Simulation summary

rev-vdW-DF2 gives a single S-for-Zr substitution 1.1 Å under the terminating Si plane of ZrSi2(021) (axes c < a < b, S relaxes off the site) (remark: metastable, as the impurity lies lower away from the site) a vertical position of S above the clean surface's outermost atoms of 0.63 Å, a S displacement from the ideal lattice site of 2.28 Å, a distance from the sulfur atom to its nearest silicon neighbor of 2.20 Å, a distance from the sulfur atom to its nearest zirconium neighbor of 2.73 Å, a Bader charge on S of -1.02 e and a maximum host-atom displacement of 0.51 Å.